{"compound": "amorphous InGaZnO4 of low density (5.53 g/cm³)", "system": "Ga atom (neighbours O at 1.77, 1.77 and 1.80 Å; nearest metal In at 3.17 Å; 2.23 Å from the defect) at an O vacancy (charge +2; the missing O was bonded to 2 In, 1 Ga and 1 Zn; nearest metals Ga at 2.2 Å, In at 2.3 Å, In at 2.6 Å, Zn at 3.7 Å and Zn at 3.7 Å)", "method": "HSE06 ΔSCF on r²SCAN geometries", "remark": "not checked against measurements; a learned potential made the glass; includes a lasting rearrangement of the glass; without the cell's charged background, about 0.2 eV higher per unit of positive charge", "EB(Ga 2p) − ⟨EB(Ga 2p, defect-free film)⟩ [eV]": 1.04}